Calculated properties

With HSE06 hybrid DFT, we obtain for Ag3CuSe2 [R-3m] (remark: doubtful: it includes the strain energy of another functional's geometry) an energy relative to the R32 structure of 42.45 meV/atom.